Calculated properties

When a surface Cu atom (bonded to 9 Cu, and to Cl and Sn of the adsorbate; level with the adsorbate-free surface's top heavy atom) beside reacted SnCl4 (split into Cl2Sn (on Cu) and 2 × Cl (on Cu)) on pristine Cu(111) (coverage 1.14 per nm²) is calculated with PBEsol ΔSCF on r²SCAN+rVV10 geometries (remark: its lab check passed, but had no case like this; other products may be lower), the Cu 2p3/2 core-level binding energy relative to E_F (calibrated against one experimental peak) is 932.91 eV and the copper 2p3/2 core-electron binding energy shift (ΔCEBE) from the same level in the substrate is 0.10 eV.